Computed values

Formula; Symmetry; Case; Functional; Result
CrTiCN; Cm; +1.2% biaxial strain in the (001) plane; DFT-PBEsol; "lattice constant a 5.122 angstrom; b lattice parameter 3.027 angstrom; c lattice constant 5.020 angstrom; density ρ 5.730 g cm⁻³; average nearest-neighbor distance 2.065 angstrom; d_min(Ti–first shell) 2.096 angstrom"
trigonal GeC; P3m1, No. 156; (0001)-plane biaxial strain: -4.5%; DFT-r2SCAN; "lattice constant a 3.081 angstrom; c lattice constant 26.70 angstrom; density ρ 6.404 g cm⁻³; average nearest-neighbor distance 1.913 angstrom; d_min(Ge–first shell) 1.913 angstrom; longest Ge–X distance (X = first-shell neighbor) 1.970 angstrom"
monoclinic TiSc2SiO7; Cm, No. 8; [100] axis strained uniaxially by +0.5%; DFT-PBEsol; "lattice constant a 6.434 angstrom; b lattice parameter 8.648 angstrom; c lattice constant 4.946 angstrom; density ρ 3.425 g cm⁻³; average nearest-neighbor distance 1.779 angstrom; d_min(Si–first shell) 1.631 angstrom"
WMoSTe3; P3m1; -2.4% biaxial strain in the (0001) plane; rev-vdW-DF2; "lattice constant a 3.358 angstrom; c lattice constant 13.78 angstrom; density ρ 8.572 g cm⁻³; average nearest-neighbor distance 2.622 angstrom; d_min(Mo–first shell) 2.436 angstrom; longest Mo–X distance (X = first-shell neighbor) 2.722 angstrom"